Computed values

crystal & space group & functional & result \\
\hline
Np6O18Tl & P1 & r²SCAN+U & μ_0M_s 0.026 T \\
Br8CrLi5 & Cmmm & r²SCAN+U & μ_0M_s 0.11 T \\
Co4Mn3V & I4/mmm & r2SCAN & μ_0M_s 1.72 T; spin polarization at EF 59 % \\
PuBr3·6H2O & P2/c & r²SCAN+rVV10 & μ_0M_s 0.21 T \\
Co2NiPt3 & Cmmm & r2SCAN & μ_0M_s 0.91 T; spin polarization at EF -59 % \\
EuI6LiRb2 & Fm-3m & r²SCAN+rVV10 & μ_0M_s 0.17 T; spin polarization at EF 74 % \\
AuPd8Pt3 & P-1 & r2SCAN & μ_0M_s 0.28 T; spin polarization at EF -53 % \\
Al2CNiSc3 & Fd-3m & r2SCAN & μ_0M_s 0.022 T; spin polarization at EF 13 % \\
As2MoO8Tl & P-1 & r²SCAN+U & μ_0M_s 0.062 T \\
murdochite-type MnNi6O8 & - & r²SCAN+U & μ_0M_s 0.24 T \\
Sc5Te2 & Cmcm & r2SCAN & μ_0M_s 0.082 T; spin polarization at EF 5 % \\
Al16Fe7Zr6 & Fm-3m & r2SCAN & μ_0M_s 0.083 T; spin polarization at EF 9 % \\
Mn2Ni15Y2 & R-3m & r2SCAN & μ_0M_s 0.73 T; spin polarization at EF -64 % \\
NaAg2PuBr6 & R-3 & r²SCAN+rVV10 & μ_0M_s 0.20 T \\
Ag3MnF8 & C222 & r²SCAN+U & μ_0M_s 0.12 T; spin polarization at EF 97 % \\
HfTi4Te8 & C2 & r²SCAN+rVV10 & μ_0M_s 0.11 T; spin polarization at EF 45 % \\
K2FeMo2O8·2H2O & P-1 & r²SCAN+U & μ_0M_s 0.18 T \\
Ge2O7PuYb & C2 & r²SCAN+U & μ_0M_s 0.30 T; spin polarization at EF 100 % \\
LaNiP2V & I-4m2 & r2SCAN & μ_0M_s 0.27 T; spin polarization at EF 68 % \\
La3Fe2B2N3 & I4/mmm & r2SCAN & μ_0M_s 0.24 T; spin polarization at EF -3 % \\
CdCl6PuTl & P-31c & r²SCAN+rVV10 & μ_0M_s 0.21 T \\
Fe2PaHfO8 & I-4m2 & r²SCAN+U & μ_0M_s 0.69 T; spin polarization at EF 100 % \\
FrTe8V5 & C2/m & r²SCAN+rVV10 & μ_0M_s 0.31 T; spin polarization at EF 93 % \\
Gd3Lu5O12 & P1 & r2SCAN & μ_0M_s 0.28 T \\
Na2Cu(SO4)2·6H2O & P2_1/c & r2SCAN & μ_0M_s 0.039 T \\
Ni2Sc5Sn & I4/mcm & r2SCAN & μ_0M_s 0.024 T; spin polarization at EF 19 % \\
GaY5Zn2 & I4/mcm & r2SCAN & μ_0M_s 0.022 T; spin polarization at EF 7 % \\
CeCl6K2Rb & P2_1/c & r²SCAN+U & μ_0M_s 0.034 T \\
AsCuY2 & Amm2 & r2SCAN & μ_0M_s 0.12 T; spin polarization at EF 6 % \\
AgCr4MnSe8 & F-43m & r2SCAN & μ_0M_s 0.62 T; spin polarization at EF 100 % \\
cubic perovskite F3RbYb & - & r2SCAN & μ_0M_s 0.013 T; spin polarization at EF -92 % \\
Cu2FeO24P6Ti3 & P1 & r²SCAN+U & μ_0M_s 0.16 T; spin polarization at EF -100 % \\